Calculated properties

HSE06 predicts that S on the O site in alpha-quartz silica (space group P3221, trigonal) (charge +1, spin 1/2, about C1 symmetry, nucleus: O with 2 Si at 1.62 Å, 3.11 Å from the atom with the most spin) has a PAW-sphere p spin population of the atom of 0.016 electrons.